Density, by material and method

Cu2HgSnTe4 (I-42m). Calculations give 6.56 g/cm³ with r2SCAN, 6.74 g/cm³ with PBEsol and 6.53 g/cm³ with HSE06. In the lab it is 6.76 g/cm³ (stannite, 300 K, X-ray).

LiLa2HO3 (Immm). Calculations give 6.38 g/cm³ with r2SCAN, 6.447 g/cm³ with HSE06 and 6.561 g/cm³ with PBEsol. Experiment gives 6.4 g/cm³ (orthorhombic, approximate value).

Ca5(PO4)3Br (P63/m). Calculations give 3.33 g/cm³ with HSE06 and 3.37 g/cm³ with r2SCAN. In the lab it is 3.376 g/cm³ (apatite, X-ray density, from lattice parameters).

MgSiF6·6H2O (P21/c). Calculations give 1.87 g/cm³ with r2SCAN+rVV10. Experiment gives 1.788 g/cm³.

BaGd2Se4 (Pnma). Calculations give 6.23 g/cm³ with r2SCAN+rVV10 and 6.12 g/cm³ with r2SCAN. In the lab it is 6.21 g/cm³ (CaFe2O4 type, X-ray density).

RbTiO(AsO4) (Pna21). Calculations give 4 g/cm³ with r2SCAN. Experiment gives 4.05 g/cm³ (single crystal) and 4.018 g/cm³ (single crystal).

vacancy-ordered double perovskite K2TiCl6 (Fm-3m). Calculations give 2.22 g/cm³ with PBE, 2.38 g/cm³ with r2SCAN and 2.277 g/cm³ with HSE06. Experiment gives 2.4 g/cm³ (298 K).

sigma-Nb2Al. Calculations give 6.94 g/cm³ with r2SCAN+rVV10 and 6.89 g/cm³ with r2SCAN. In the lab it is 6.895 g/cm³ (X-ray), 6.9 g/cm³ and 6.87 g/cm³.